{"compound": "BH₂F* → BH₂* + F* on W(110)", "method": "RPBE//rev-vdW-DF2", "remark": "not checked against measurements", "energy change of the surface reaction, each species adsorbed on its own [eV]": -0.10}
{"compound": "clean Ru(0001) surface", "system": "reaction HfCl4 → HfCl3* + Cl* at a full inhibitor layer of methanesulfonic acid (bound by MeSO3H → CH3SO3* + ½ H2; 5.7 per nm²), less one molecule per cell,, in-plane cell area 1.57 nm²", "method": "r2SCAN+rVV10", "remark": "not checked against measurements; a product has no bond to the surface, and might desorb; includes a rearrangement of the surface; the inhibitors move aside, over an unknown barrier", "reaction energy to the adsorbed products, relative to the separated reactants [eV]": -1.17}
{"compound": "hydroxylated m-ZrO₂(-111) with 4.5 bridging OH/nm²", "system": "reaction O-H* + MoCl5 → O-MoCl4* + HCl at a full inhibitor layer of butylphosphonic acid (bound by BuPO3H2 + OH* → PC4H10O3* + H2O; 4.5 per nm²), less one molecule per cell,, in-plane cell area 1.33 nm²", "method": "optB88-vdW//r2SCAN+rVV10", "remark": "not checked against measurements; a surface atom is drawn up, over an unknown barrier; other bonds change too; the reference layer relaxed to a lower form", "reaction energy to the adsorbed products, relative to the separated reactants [eV]": -1.53}
{"compound": "*CH₂NH → *CH₂N + *H on Mo₅Si₃(110) (Si-terminated)", "method": "rev-vdW-DF2", "remark": "not checked against measurements", "energy change of the surface reaction, each species adsorbed on its own [eV]": -0.08}
{"compound": "CFCO(ads) → CF(ads) + CO(ads) on Rh(211)", "method": "r2SCAN+rVV10//rev-vdW-DF2", "remark": "not checked against measurements; the slab's lower magnetic state isn't used", "energy change of the surface reaction, each species adsorbed on its own [eV]": -0.97}
{"compound": "CH₃C(CH)OH* → CH₃C(C)OH* + H* on Ir(211)", "method": "r2SCAN+rVV10//rev-vdW-DF2", "remark": "not checked against measurements", "energy change of the surface reaction, each species adsorbed on its own [eV]": -0.36}
{"compound": "dissociation of adsorbed SiFI₃ into adsorbed SiFI₂ and an adsorbed I atom on Ni-terminated δ-Ni₂Si(100) (axes b < a < c)", "method": "RPBE//rev-vdW-DF2", "remark": "not checked against measurements", "energy change of the surface reaction, each species adsorbed on its own [eV]": -1.95}
{"compound": "amorphous SiO2 with 4.1 OH per nm²", "system": "reaction O-[C4H12NSi]* + Hf(OiPr)4 → O-Hf(OiPr)3* + [C4H12NSi]OiPr (Hf(OiPr)4 = tetraisopropoxohafnium) at a full inhibitor layer of bis(dimethylamino)dimethylsilane (bound by SiMe2(NMe2)2 + H* → SiC4H12N* + C2H7N; 2.1 per nm²), less one molecule per cell,, 1.45 nm² cell", "method": "r2SCAN+rVV10", "remark": "not checked against measurements; one patch of a glass that a learned potential made; the reference layer relaxed to a lower form; the slab has a lower form", "reaction energy to the adsorbed products, relative to the separated reactants [eV]": -0.99, "reaction energy including product desorption, relative to the separated reactants [eV]": 0.06}
{"compound": "surface dissociation step C₂H₂* + * → CHC* + H* on Al/Sc-terminated Al₃Sc(111)", "method": "RPBE//rev-vdW-DF2", "remark": "not checked against measurements", "energy change of the surface reaction, each species adsorbed on its own [eV]": 0.59}
{"compound": "surface reaction CH₃C(N)NC(CH₂)CH₂O(ads) + O(ads) → CH₃C(N)NC(CH₂)CHO(ads) + OH(ads) on Cu(111)", "method": "r2SCAN+rVV10//rev-vdW-DF2", "remark": "not checked against measurements", "energy change of the surface reaction, each species adsorbed on its own [eV]": -0.20}
{"compound": "CH₂CHCH* → CHCHCH* + H* on the Si-terminated C54-TiSi₂(111) surface", "method": "optB88-vdW//rev-vdW-DF2", "remark": "not checked against measurements", "energy change of the surface reaction, each species adsorbed on its own [eV]": -0.07}
{"compound": "the reaction CH3CCCCH* + O* → CH2CCCCH* + OH* on Mo(110)", "method": "rev-vdW-DF2", "remark": "not checked against measurements", "energy change of the surface reaction, each species adsorbed on its own [eV]": 1.16}